Calculated properties

r²SCAN predicts that the (11$\bar{2}$0) AcScTeO$_6$ surface in P312, #149 (10.7 Å thick film) has a calculated E$_g$ (direct) of 2.960 eV.
HSEsol predicts that the (100) ordered In$_{0.4}$Al$_{0.6}$P surface in C2, #5 (17.8 Å thick film) has a calculated E$_g$ (direct) of 1.854 eV.
r2SCAN+D3(BJ) predicts that an isolated sheet of TiP$_2$O$_6$F$_2$ in P$\bar{3}$m1, #164 (layer count 1) has a calculated E$_g$ (direct) of 2.828 eV.
r²SCAN predicts that the (100) In$_2$GaPSb$_2$ surface in I$\bar{4}$m2, #119 (8.7 Å thick film) has a calculated E$_g$ (direct) of 0.827 eV.
r2SCAN+SOC gives the (100) face of mercury thallium chloride (HgTlCl) in P4/nmm, #129 (10.9 Å thick film) a calculated E$_g$ (direct) of 1.608 eV.
LDA gives an isolated sheet of VTeSe$_4$ in P$\bar{1}$, #2 (layer count 1) (remark: doubtful: the gap is so narrow that the bands may be crossed or inverted) a calculated E$_g$ (direct) of 0.368 eV.
HSE06 gives the (100) face of sodium thallium niobium oxide (Na$_2$TlNbO$_4$) in I$\bar{4}$2m, #121 (14.7 Å thick film) a calculated E$_g$ (direct) of 3.697 eV.
HSEsol gives the (100) SrGeV$_2$O$_8$ surface in C2/m, #12 (12.6 Å thick film) a calculated E$_g$ (direct) of 2.594 eV.
HSE06 predicts that the (100) Sr$_4$SbTe$_2$Cl surface in I4/mmm, #139 (6.5 Å thick film) has a calculated E$_g$ (direct) of 2.126 eV.
r²SCAN predicts that the (100) face of lithium copper oxide (Li$_5$CuO$_4$) in P$\bar{1}$, #2 (9.9 Å thick film) has a calculated E$_g$ (direct) of 1.446 eV.
HSE06+D3 predicts that a sheet of SnGeS2Se2 in Cm (2 layers) has a calculated E$_g$ (direct) of 1.055 eV and a hole effective mass (harmonic mean over directions) of 0.503 m₀.
HSE06 predicts that the (11$\bar{2}$0) face of ytterbium copper antimonide (YbCuSb) in P6$_3$mc, #186 (4.5 Å thick film) (remark: 4f levels left out) has a calculated E$_g$ (direct) of 1.253 eV.
HSE06 predicts that Ga$_4$Al$_2$AsSb$_5$ in C2, #5 has a calculated E$_g$ (direct) of 1.126 eV.
HISS gives the Li-Ta-Ir-Al compound LiTaIrAl in F$\bar{4}$3m, #216 a calculated E$_g$ (direct) of 2.327 eV and a hole effective mass (harmonic mean over directions) of 0.330 m₀.
HSE06 predicts that the (100) In$_2$AlPAs$_2$ surface in I$\bar{4}$m2, #119 (8.3 Å thick film) has a calculated E$_g$ (direct) of 1.953 eV.
HISS predicts that the (11-20) surface of InAlPSb in P3m1 (4.2 Å film) has a calculated E$_g$ (direct) of 2.575 eV.